First-principles data

When the reaction [C2H3O2]* + Mo(cht)(CO)3 → [C2H3O2]Mo(cht)(CO)2* + CO (Mo(cht)(CO)3 = tricarbonyl(cycloheptatriene)molybdenum) at a full inhibitor layer of acetic acid (bound by AcOH + OH* → C2H3O2* + H2O; 3.4 per nm²), less one molecule per cell, on amorphous SiO₂ with 4.1 OH per 100 Å² of surface (1.45 nm² surface unit cell, gas-phase pressure of 10 Pa) is calculated with transition-state theory on rev-vdW-DF2//r2SCAN+rVV10 (remark: not checked against measurements; an unconfirmed saddle; one patch of a glass that a learned potential made; the slab has a lower form; with estimated vibrations), the Arrhenius activation energy E_a with the adsorbed state as initial state, T = 250 °C is 1.62 eV, the log10 of the forward rate constant from the adsorbed state (s⁻¹) at 250 °C is -2.5, the log10 of the backward rate constant (s⁻¹) at 250 °C is 9.9 and the log10 of the reactive sticking probability at 250 °C is -14.9.